First-principles data

rev-vdW-DF2 run on CF3 adsorbate on Ir(100) finished: shortest adsorbate-to-substrate C–Ir bond distance = 2.08 Å, max. F-C bond length (adsorbate) = 1.37 Å